| Formula | Case | Theory | Remark | H binding energy (positive if bound) relative to interstitial H 5.5 Å into ZnO, Fermi level at the ZnO VBM [eV] | Energy gained by moving H from an interstitial site 5.5 Å into ZnO to the bound site, EF at the gap centre of ZnO [eV] | E_bind(H) w.r.t. H_i 5.5 Å into ZnO, positive if bound, EF at CBM(ZnO) [eV] |
|---|---|---|---|---|---|---|
| Si on Zn's site with added H near the interface of amorphous Al2O3 on ZnO(11-20) | 2.4 Å into the ZnO from interface 1 | HSE06 | one site in one model; not checked against measurements | 0.05 | 0.05 | 0.05 |